PBEsol run on Ca2Au2PSb (P3m1), at 2 GPa finished: lowest optical phonon at the zone centre (negative if imaginary) = 57.72 cm⁻¹
r2SCAN+D3(BJ) run on Cd3SnSe4 (I-42m), +2% uniaxial strain along [100] finished: volume = 31 Å³/atom